First-principles data

Calculations on BaSrTi<sub>2</sub>O<sub>6</sub> (space group P4/mmm) with DFT-PBEsol yield a formation energy of -3.27 eV atom⁻¹.